Calculated properties

[G0W0@ωB97X-D3(BJ)//ωB97X-D3(BJ)] gaseous GeCl2(NHMe2), name: dichloro(dimethylamine)germanium: E_B of occupied level 1 (numbered from the HOMO, degenerate levels grouped) = 9.1 eV, E_B of occupied level 2 (numbered from the HOMO, degenerate levels grouped) = 10.5 eV, E_B of occupied level 3 (numbered from the HOMO, degenerate levels grouped) = 10.9 eV, E_B of occupied level 4 (numbered from the HOMO, degenerate levels grouped) = 11.0 eV, E_B of occupied level 5 (numbered from the HOMO, degenerate levels grouped) = 11.7 eV, E_B of occupied level 6 (numbered from the HOMO, degenerate levels grouped) = 12.3 eV
[G0W0@ωB97X-D3(BJ)//ωB97X-D3(BJ)] gaseous GaMe2(dmp), name: (3-dimethylaminopropyl)dimethylgallium: E_B of occupied level 1 (numbered from the HOMO, degenerate levels grouped) = 8.6 eV
[G0W0@ωB97X-D3(BJ)//ωB97X-D3(BJ)] gaseous Co(acac)(C2H4), name: (acetylacetonato)(ethylene)cobalt (remark: not checked against measurements): E_B of occupied level 1 (numbered from the HOMO, degenerate levels grouped) = 7.5 eV, E_B of occupied level 2 (numbered from the HOMO, degenerate levels grouped) = 7.8 eV, E_B of occupied level 3 (numbered from the HOMO, degenerate levels grouped) = 7.9 eV, E_B of occupied level 4 (numbered from the HOMO, degenerate levels grouped) = 8.3 eV, E_B of occupied level 5 (numbered from the HOMO, degenerate levels grouped) = 8.4 eV, E_B of occupied level 6 (numbered from the HOMO, degenerate levels grouped) = 8.4 eV
[G0W0@ωB97X-D3(BJ)//ωB97X-D3(BJ)] gaseous SiCpF3, name: (cyclopentadienyl)trifluorosilane: E_B of occupied level 1 (numbered from the HOMO, degenerate levels grouped) = 9.1 eV, E_B of occupied level 2 (numbered from the HOMO, degenerate levels grouped) = 10.9 eV, E_B of occupied level 3 (numbered from the HOMO, degenerate levels grouped) = 13.1 eV, E_B of occupied level 4 (numbered from the HOMO, degenerate levels grouped) = 13.5 eV, E_B of occupied level 5 (numbered from the HOMO, degenerate levels grouped) = 14.4 eV, E_B of occupied level 6 (numbered from the HOMO, degenerate levels grouped) = 14.9 eV
[G0W0@ωB97X-D3(BJ)//ωB97X-D3(BJ)] gaseous Te(NMe2), name: (dimethylamido)tellurium (remark: not checked against measurements): E_B of occupied level 1 (numbered from the HOMO, degenerate levels grouped) = 7.7 eV, E_B of occupied level 2 (numbered from the HOMO, degenerate levels grouped) = 7.8 eV, E_B of occupied level 3 (numbered from the HOMO, degenerate levels grouped) = 8.0 eV, E_B of occupied level 4 (numbered from the HOMO, degenerate levels grouped) = 9.2 eV, E_B of occupied level 5 (numbered from the HOMO, degenerate levels grouped) = 10.4 eV, E_B of occupied level 6 (numbered from the HOMO, degenerate levels grouped) = 12.1 eV
[G0W0@ωB97X-D3(BJ)//ωB97X-D3(BJ)] gaseous InMe2(iBu), name: isobutyldimethylindium: E_B of occupied level 1 (numbered from the HOMO, degenerate levels grouped) = 8.8 eV
[G0W0@ωB97X-D3(BJ)//ωB97X-D3(BJ)] gaseous TeMe, name: methyltellurium (remark: not checked against measurements): E_B of occupied level 1 (numbered from the HOMO, degenerate levels grouped) = 8.0 eV, E_B of occupied level 2 (numbered from the HOMO, degenerate levels grouped) = 8.4 eV, E_B of occupied level 3 (numbered from the HOMO, degenerate levels grouped) = 9.4 eV, E_B of occupied level 4 (numbered from the HOMO, degenerate levels grouped) = 11.2 eV, E_B of occupied level 5 (numbered from the HOMO, degenerate levels grouped) = 11.5 eV, E_B of occupied level 6 (numbered from the HOMO, degenerate levels grouped) = 14.9 eV
[G0W0@ωB97X-D3(BJ)//ωB97X-D3(BJ)] gaseous Mn(MeCp)(CO)2, name: dicarbonyl(methylcyclopentadienyl)manganese (remark: not checked against measurements; a ground state's spin is unsure): E_B of occupied level 1 (numbered from the HOMO, degenerate levels grouped) = 6.8 eV, E_B of occupied level 2 (numbered from the HOMO, degenerate levels grouped) = 7.2 eV, E_B of occupied level 3 (numbered from the HOMO, degenerate levels grouped) = 7.4 eV, E_B of occupied level 4 (numbered from the HOMO, degenerate levels grouped) = 7.9 eV, E_B of occupied level 5 (numbered from the HOMO, degenerate levels grouped) = 8.1 eV, E_B of occupied level 6 (numbered from the HOMO, degenerate levels grouped) = 8.5 eV
[G0W0@ωB97X-D3(BJ)//ωB97X-D3(BJ)] gaseous IrHCl, name: chlorohydridoiridium (remark: not checked against measurements): E_B of occupied level 1 (numbered from the HOMO, degenerate levels grouped) = 9.0 eV, E_B of occupied level 2 (numbered from the HOMO, degenerate levels grouped) = 9.4 eV, E_B of occupied level 3 (numbered from the HOMO, degenerate levels grouped) = 9.6 eV, E_B of occupied level 4 (numbered from the HOMO, degenerate levels grouped) = 10.2 eV, E_B of occupied level 5 (numbered from the HOMO, degenerate levels grouped) = 10.5 eV, E_B of occupied level 6 (numbered from the HOMO, degenerate levels grouped) = 12.1 eV
[G0W0@ωB97X-D3(BJ)//ωB97X-D3(BJ)] gaseous Sn(acac), name: (acetylacetonato)tin (remark: not checked against measurements): E_B of occupied level 1 (numbered from the HOMO, degenerate levels grouped) = 5.9 eV, E_B of occupied level 2 (numbered from the HOMO, degenerate levels grouped) = 9.2 eV, E_B of occupied level 3 (numbered from the HOMO, degenerate levels grouped) = 9.8 eV, E_B of occupied level 4 (numbered from the HOMO, degenerate levels grouped) = 10.3 eV, E_B of occupied level 5 (numbered from the HOMO, degenerate levels grouped) = 10.4 eV, E_B of occupied level 6 (numbered from the HOMO, degenerate levels grouped) = 12.2 eV
[G0W0@ωB97X-D3(BJ)//ωB97X-D3(BJ)] gaseous Pt(MeCp)Me, name: methyl(methylcyclopentadienyl)platinum (remark: not checked against measurements; a ground state's spin is unsure): E_B of occupied level 1 (numbered from the HOMO, degenerate levels grouped) = 7.4 eV, E_B of occupied level 2 (numbered from the HOMO, degenerate levels grouped) = 8.2 eV, E_B of occupied level 3 (numbered from the HOMO, degenerate levels grouped) = 8.6 eV, E_B of occupied level 4 (numbered from the HOMO, degenerate levels grouped) = 9.0 eV, E_B of occupied level 5 (numbered from the HOMO, degenerate levels grouped) = 9.6 eV, E_B of occupied level 6 (numbered from the HOMO, degenerate levels grouped) = 10.0 eV
[G0W0@ωB97X-D3(BJ)//ωB97X-D3(BJ)] gaseous SePh2, name: diphenylselenium: E_B of occupied level 1 (numbered from the HOMO, degenerate levels grouped) = 7.8 eV, E_B of occupied level 2 (numbered from the HOMO, degenerate levels grouped) = 9.3 eV, E_B of occupied level 3 (numbered from the HOMO, degenerate levels grouped) = 9.4 eV, E_B of occupied level 4 (numbered from the HOMO, degenerate levels grouped) = 9.9 eV, E_B of occupied level 5 (numbered from the HOMO, degenerate levels grouped) = 11.0 eV, E_B of occupied level 6 (numbered from the HOMO, degenerate levels grouped) = 11.7 eV
[G0W0@ωB97X-D3(BJ)//ωB97X-D3(BJ)] gaseous Hf(OEt)3, name: triethoxohafnium (remark: not checked against measurements): E_B of occupied level 1 (numbered from the HOMO, degenerate levels grouped) = 6.1 eV, E_B of occupied level 2 (numbered from the HOMO, degenerate levels grouped) = 10.0 eV, E_B of occupied level 3 (numbered from the HOMO, degenerate levels grouped) = 10.2 eV, E_B of occupied level 4 (numbered from the HOMO, degenerate levels grouped) = 10.6 eV, E_B of occupied level 5 (numbered from the HOMO, degenerate levels grouped) = 10.6 eV, E_B of occupied level 6 (numbered from the HOMO, degenerate levels grouped) = 13.3 eV
[G0W0@ωB97X-D3(BJ)//ωB97X-D3(BJ)] gaseous Rh(C2H4)2, name: bis(ethylene)rhodium (remark: not checked against measurements): E_B of occupied level 1 (numbered from the HOMO, degenerate levels grouped) = 6.9 eV, E_B of occupied level 2 (numbered from the HOMO, degenerate levels grouped) = 7.5 eV, E_B of occupied level 3 (numbered from the HOMO, degenerate levels grouped) = 7.7 eV, E_B of occupied level 4 (numbered from the HOMO, degenerate levels grouped) = 8.4 eV, E_B of occupied level 5 (numbered from the HOMO, degenerate levels grouped) = 8.7 eV, E_B of occupied level 6 (numbered from the HOMO, degenerate levels grouped) = 10.1 eV
[G0W0@ωB97X-D3(BJ)//ωB97X-D3(BJ)] gaseous HOF, name: hypofluorous acid: E_B of occupied level 1 (numbered from the HOMO, degenerate levels grouped) = 12.9 eV, E_B of occupied level 2 (numbered from the HOMO, degenerate levels grouped) = 14.9 eV, E_B of occupied level 3 (numbered from the HOMO, degenerate levels grouped) = 17.4 eV, E_B of occupied level 4 (numbered from the HOMO, degenerate levels grouped) = 18.0 eV, E_B of occupied level 5 (numbered from the HOMO, degenerate levels grouped) = 20.0 eV
[G0W0@ωB97X-D3(BJ)//ωB97X-D3(BJ)] gaseous SbOCl, name: chlorooxoantimony: E_B of occupied level 1 (numbered from the HOMO, degenerate levels grouped) = 10.5 eV
[G0W0@ωB97X-D3(BJ)//ωB97X-D3(BJ)] gaseous PtHMe3, name: hydridotrimethylplatinum (remark: not checked against measurements): E_B of occupied level 1 (numbered from the HOMO, degenerate levels grouped) = 8.4 eV, E_B of occupied level 2 (numbered from the HOMO, degenerate levels grouped) = 10.0 eV, E_B of occupied level 3 (numbered from the HOMO, degenerate levels grouped) = 10.2 eV, E_B of occupied level 4 (numbered from the HOMO, degenerate levels grouped) = 12.3 eV, E_B of occupied level 5 (numbered from the HOMO, degenerate levels grouped) = 12.9 eV, E_B of occupied level 6 (numbered from the HOMO, degenerate levels grouped) = 12.9 eV
[G0W0@ωB97X-D3(BJ)//ωB97X-D3(BJ)] gaseous GeH2Ph, name: dihydrido(phenyl)germanium (remark: not checked against measurements): E_B of occupied level 1 (numbered from the HOMO, degenerate levels grouped) = 7.7 eV, E_B of occupied level 2 (numbered from the HOMO, degenerate levels grouped) = 9.4 eV, E_B of occupied level 3 (numbered from the HOMO, degenerate levels grouped) = 9.8 eV, E_B of occupied level 4 (numbered from the HOMO, degenerate levels grouped) = 11.1 eV, E_B of occupied level 5 (numbered from the HOMO, degenerate levels grouped) = 11.9 eV, E_B of occupied level 6 (numbered from the HOMO, degenerate levels grouped) = 12.2 eV
[G0W0@ωB97X-D3(BJ)//ωB97X-D3(BJ)] gaseous IrCp(NCMe), name: (acetonitrile)(cyclopentadienyl)iridium (remark: not checked against measurements): E_B of occupied level 1 (numbered from the HOMO, degenerate levels grouped) = 7.8 eV, E_B of occupied level 2 (numbered from the HOMO, degenerate levels grouped) = 8.1 eV, E_B of occupied level 3 (numbered from the HOMO, degenerate levels grouped) = 8.3 eV, E_B of occupied level 4 (numbered from the HOMO, degenerate levels grouped) = 10.1 eV, E_B of occupied level 5 (numbered from the HOMO, degenerate levels grouped) = 10.8 eV, E_B of occupied level 6 (numbered from the HOMO, degenerate levels grouped) = 11.7 eV
[G0W0@ωB97X-D3(BJ)//ωB97X-D3(BJ)] gaseous RuI(CO)3, name: tricarbonyliodoruthenium (remark: not checked against measurements): E_B of occupied level 1 (numbered from the HOMO, degenerate levels grouped) = 8.6 eV, E_B of occupied level 2 (numbered from the HOMO, degenerate levels grouped) = 8.7 eV, E_B of occupied level 3 (numbered from the HOMO, degenerate levels grouped) = 9.9 eV, E_B of occupied level 4 (numbered from the HOMO, degenerate levels grouped) = 9.9 eV, E_B of occupied level 5 (numbered from the HOMO, degenerate levels grouped) = 10.1 eV, E_B of occupied level 6 (numbered from the HOMO, degenerate levels grouped) = 10.2 eV
[G0W0@ωB97X-D3(BJ)//ωB97X-D3(BJ)] gaseous nPrOH, name: 1-propanol: E_B of occupied level 1 (numbered from the HOMO, degenerate levels grouped) = 10.8 eV, E_B of occupied level 2 (numbered from the HOMO, degenerate levels grouped) = 12.0 eV, E_B of occupied level 3 (numbered from the HOMO, degenerate levels grouped) = 12.5 eV, E_B of occupied level 4 (numbered from the HOMO, degenerate levels grouped) = 12.8 eV, E_B of occupied level 5 (numbered from the HOMO, degenerate levels grouped) = 13.6 eV, E_B of occupied level 6 (numbered from the HOMO, degenerate levels grouped) = 14.9 eV
[G0W0@ωB97X-D3(BJ)//ωB97X-D3(BJ)] gaseous SnF2Cl2, name: dichlorodifluorotin: E_B of occupied level 1 (numbered from the HOMO, degenerate levels grouped) = 13.1 eV
[G0W0@ωB97X-D3(BJ)//ωB97X-D3(BJ)] gaseous Ir(EtCp), name: (ethylcyclopentadienyl)iridium (remark: not checked against measurements): E_B of occupied level 1 (numbered from the HOMO, degenerate levels grouped) = 6.3 eV, E_B of occupied level 2 (numbered from the HOMO, degenerate levels grouped) = 6.5 eV, E_B of occupied level 3 (numbered from the HOMO, degenerate levels grouped) = 7.2 eV, E_B of occupied level 4 (numbered from the HOMO, degenerate levels grouped) = 7.5 eV, E_B of occupied level 5 (numbered from the HOMO, degenerate levels grouped) = 7.8 eV, E_B of occupied level 6 (numbered from the HOMO, degenerate levels grouped) = 8.0 eV
[G0W0@ωB97X-D3(BJ)//ωB97X-D3(BJ)] gaseous GeF(OH), name: fluoro(hydroxo)germanium: E_B of occupied level 1 (numbered from the HOMO, degenerate levels grouped) = 11.2 eV, E_B of occupied level 2 (numbered from the HOMO, degenerate levels grouped) = 12.5 eV, E_B of occupied level 3 (numbered from the HOMO, degenerate levels grouped) = 13.3 eV, E_B of occupied level 4 (numbered from the HOMO, degenerate levels grouped) = 14.8 eV, E_B of occupied level 5 (numbered from the HOMO, degenerate levels grouped) = 16.6 eV, E_B of occupied level 6 (numbered from the HOMO, degenerate levels grouped) = 18.8 eV
[G0W0@ωB97X-D3(BJ)//ωB97X-D3(BJ)] gaseous RhCp(CNMe), name: (cyclopentadienyl)(methyl isocyanide)rhodium (remark: not checked against measurements; a ground state's spin is unsure): E_B of occupied level 1 (numbered from the HOMO, degenerate levels grouped) = 6.2 eV, E_B of occupied level 2 (numbered from the HOMO, degenerate levels grouped) = 6.6 eV, E_B of occupied level 3 (numbered from the HOMO, degenerate levels grouped) = 7.2 eV, E_B of occupied level 4 (numbered from the HOMO, degenerate levels grouped) = 7.7 eV, E_B of occupied level 5 (numbered from the HOMO, degenerate levels grouped) = 7.9 eV, E_B of occupied level 6 (numbered from the HOMO, degenerate levels grouped) = 8.1 eV
[G0W0@ωB97X-D3(BJ)//ωB97X-D3(BJ)] gaseous SiF(OMe)2, name: fluorodimethoxosilicon (remark: not checked against measurements): E_B of occupied level 1 (numbered from the HOMO, degenerate levels grouped) = 8.7 eV, E_B of occupied level 2 (numbered from the HOMO, degenerate levels grouped) = 11.5 eV, E_B of occupied level 3 (numbered from the HOMO, degenerate levels grouped) = 12.0 eV, E_B of occupied level 4 (numbered from the HOMO, degenerate levels grouped) = 12.3 eV, E_B of occupied level 5 (numbered from the HOMO, degenerate levels grouped) = 12.5 eV, E_B of occupied level 6 (numbered from the HOMO, degenerate levels grouped) = 12.9 eV
[G0W0@ωB97X-D3(BJ)//ωB97X-D3(BJ)] gaseous SiH3(OtBu), name: (tert-butoxy)silane: E_B of occupied level 1 (numbered from the HOMO, degenerate levels grouped) = 10.5 eV, E_B of occupied level 2 (numbered from the HOMO, degenerate levels grouped) = 11.0 eV, E_B of occupied level 3 (numbered from the HOMO, degenerate levels grouped) = 12.4 eV, E_B of occupied level 4 (numbered from the HOMO, degenerate levels grouped) = 13.1 eV, E_B of occupied level 5 (numbered from the HOMO, degenerate levels grouped) = 13.4 eV, E_B of occupied level 6 (numbered from the HOMO, degenerate levels grouped) = 13.6 eV
[G0W0@ωB97X-D3(BJ)//ωB97X-D3(BJ)] gaseous GeCl2(NMe2)2, name: dichlorobis(dimethylamino)germane: E_B of occupied level 1 (numbered from the HOMO, degenerate levels grouped) = 9.0 eV, E_B of occupied level 2 (numbered from the HOMO, degenerate levels grouped) = 9.3 eV, E_B of occupied level 3 (numbered from the HOMO, degenerate levels grouped) = 11.4 eV, E_B of occupied level 4 (numbered from the HOMO, degenerate levels grouped) = 11.7 eV, E_B of occupied level 5 (numbered from the HOMO, degenerate levels grouped) = 11.8 eV, E_B of occupied level 6 (numbered from the HOMO, degenerate levels grouped) = 12.6 eV
[G0W0@ωB97X-D3(BJ)//ωB97X-D3(BJ)] gaseous Ge(OMe), name: methoxogermanium (remark: not checked against measurements): E_B of occupied level 1 (numbered from the HOMO, degenerate levels grouped) = 7.0 eV, E_B of occupied level 2 (numbered from the HOMO, degenerate levels grouped) = 10.7 eV, E_B of occupied level 3 (numbered from the HOMO, degenerate levels grouped) = 11.1 eV, E_B of occupied level 4 (numbered from the HOMO, degenerate levels grouped) = 12.8 eV, E_B of occupied level 5 (numbered from the HOMO, degenerate levels grouped) = 13.4 eV, E_B of occupied level 6 (numbered from the HOMO, degenerate levels grouped) = 15.4 eV
[G0W0@ωB97X-D3(BJ)//ωB97X-D3(BJ)] gaseous GeFBr, name: bromofluorogermylene: E_B of occupied level 1 (numbered from the HOMO, degenerate levels grouped) = 10.6 eV, E_B of occupied level 2 (numbered from the HOMO, degenerate levels grouped) = 11.1 eV, E_B of occupied level 3 (numbered from the HOMO, degenerate levels grouped) = 11.2 eV, E_B of occupied level 4 (numbered from the HOMO, degenerate levels grouped) = 14.3 eV, E_B of occupied level 5 (numbered from the HOMO, degenerate levels grouped) = 15.0 eV, E_B of occupied level 6 (numbered from the HOMO, degenerate levels grouped) = 18.1 eV
[G0W0@ωB97X-D3(BJ)//ωB97X-D3(BJ)] gaseous Rh(acac)(cod), name: (acetylacetonato)(1,5-cyclooctadiene)rhodium (remark: not checked against measurements): E_B of occupied level 1 (numbered from the HOMO, degenerate levels grouped) = 7.2 eV, E_B of occupied level 2 (numbered from the HOMO, degenerate levels grouped) = 7.9 eV, E_B of occupied level 3 (numbered from the HOMO, degenerate levels grouped) = 8.0 eV, E_B of occupied level 4 (numbered from the HOMO, degenerate levels grouped) = 8.2 eV, E_B of occupied level 5 (numbered from the HOMO, degenerate levels grouped) = 8.9 eV, E_B of occupied level 6 (numbered from the HOMO, degenerate levels grouped) = 9.5 eV
[G0W0@ωB97X-D3(BJ)//ωB97X-D3(BJ)] gaseous Zn(NHtBu)2, name: bis(tert-butylamido)zinc: E_B of occupied level 1 (numbered from the HOMO, degenerate levels grouped) = 8.2 eV